{"compound": "orthorhombic HfSn2SiO8", "space_group": "Immm", "system": "(001) surface, 10.0 Å thick film", "method": "PBEsol", "γ_surf [J/m²]": 1.13}
{"compound": "AsTe2", "space_group": "P21", "system": "P substituting for Te (site 2 of 4), 1 in 24", "method": "rVV10", "electronic DOS in a window of about ±0.4 eV centered on the Fermi energy [states/eV per atom]": 0.421}
{"compound": "Ba2Sr3Ga5Sn", "space_group": "P-6m2", "system": "Sb substituting for Sn, 1 in 4", "method": "OFR2", "remark": "doubtful", "electronic DOS in a window of about ±0.4 eV centered on the Fermi energy [states/eV per atom]": 0.302}
{"compound": "trigonal MoSi5C6", "space_group": "P3m1", "method": "GFN1-xTB (tight binding)", "electronic DOS in a window of about ±0.4 eV centered on the Fermi energy [states/eV per atom]": 0.167}
{"compound": "monoclinic LaY5Bi6", "space_group": "C2/m", "system": "(010) surface, 20.0 Å thick film", "method": "r2SCAN", "γ_surf [J/m²]": 1.05}
{"compound": "TiHf2NbC4", "space_group": "R3m", "system": "(11-20) surface, 4.8 Å film", "method": "PBEsol", "γ_surf [J/m²]": 3.83}
{"compound": "hexagonal lithium sodium carbonate (NaLiCO3)", "space_group": "P6_3/mmc", "method": "BLYP", "remark": "doubtful: it includes the strain energy of another functional's geometry", "formation energy per atom [eV atom⁻¹]": -1.76}
{"compound": "rhombohedral TiCrC", "space_group": "R3m", "system": "(11-20) surface, 8.9 Å thick film", "method": "WC", "electronic DOS in a window of about ±0.2 eV centered on the Fermi energy [states/eV per atom]": 0.726}
{"compound": "Pt5AlSn", "space_group": "P4/mmm", "system": "neutral H interstitial, 28-atom cell, from the pure elements", "method": "PBEsol", "formation energy E_f [eV]": -0.20}
{"compound": "monoclinic Ti4Mo2Si5", "space_group": "C2/c", "system": "silicon-site germanium (next to 4 Mo, 3 Si and 3 Ti), 1 of 20 replaced", "method": "r2SCAN+SOC", "remark": "doubtful: it includes the strain energy of another functional's geometry", "energy of substitution [eV]": 0.50}
{"compound": "tetragonal NbMo8", "space_group": "I4/mmm", "system": "(110) surface, 13.3 Å thick film", "method": "LDA", "remark": "doubtful: it includes the strain energy of another functional's geometry", "γ_surf [J/m²]": 3.35}
{"compound": "tetragonal Sr8Pd5Au", "space_group": "I-4", "method": "PET-MAD-S 1.6 (machine-learned potential)", "elastic constant C44 [GPa]": 10.71, "Poisson's ratio (Hill)": 0.316}
{"compound": "orthorhombic ordered ScAs0.25Sb0.75", "space_group": "Cmmm", "method": "HSE03", "electronic DOS in a window of about ±0.4 eV centered on the Fermi energy [states/eV per atom]": 0.136}
{"compound": "cubic Fe2AlGe", "space_group": "Pm-3m", "system": "neutral aluminum-on-germanium antisite (site 2 of 2), periodic cell with 32 atoms", "method": "r2SCAN", "avg. 1NN radial relaxation around the defect (+ outward, − inward) [angstrom]": 0.050, "greatest distance moved by any host atom [angstrom]": 0.114}
{"compound": "Sc3Ru3Ge2Si", "space_group": "P-62m", "system": "neutral Sc vacancy, 27-atom cell, from the pure elements", "method": "r2SCAN+rVV10", "formation energy E_f [eV]": 4.07}
{"compound": "monoclinic Cu2CdSnS3Se", "space_group": "Cm", "method": "HSE06", "remark": "doubtful", "theoretical largest spacing between adjacent energy levels near the Fermi level [eV]": 1.080}